Calculated properties

PBEsol gives MgZrF6 (R-3) a cell volume per atom of 15.9 Å3/atom.